Simulation summary

| crystal | case | method | remark | result |
|---|---|---|---|---|
| N_O-H complex near the a-HfO2/a-InGaZn4O7 interface | z = 6.7 Å into amorphous InGaZn4O7, with z = 0 at interface 1 | HISS | one site in one model; the passivant doesn't stay bonded at the defect; includes a wider rearrangement of the stack; its depth differs with its charge; the same calculation in HSE06 missed its lab check | ε(+4/+3) − E_VBM, a-InGaZn4O7 1.69 eV; ε(+3/0) − E_VBM, a-InGaZn4O7 1.96 eV |
| O vacancy in the vicinity of the a-InGaZn4O7/a-Al2O3 interface | interface 2, depth 3.9 Å into a-Al2O3, 4 aluminum neighbors | HISS | one site in one model; one charge is only metastable; a nearby site is lower; a lower state of another sort isn't counted; a lower structure may be missing; the same calculation in HSE06 missed its lab check | ε(+2/+1) − E_VBM, a-InGaZn4O7 4.90 eV; ε(+2/0) − E_VBM, a-InGaZn4O7 4.58 eV |